Computed values

formula & space group & theory & computed electronic band gap [eV] & lab value \\
\hline
Cd7ZnTe8 & F-43m & HSE & 1.61 & - \\
LiNbO3-type ZnSnO$_3$ & R3c & DD-RSH-CAM with spin-orbit coupling & 4.44 & band gap = 3.4 eV \\